Computed values

Cs2AuBi in Cmcm, -1.5% biaxial strain in the (001) plane | r2SCAN | calculated min. direct gap: 1.151 eV